Calculated properties

crystal	symmetry	theory	remark	enthalpy of formation [eV/atom]
Al3 In1 P4	P4̄3m	MS2	doubtful: it includes the strain energy of another functional's geometry	-0.6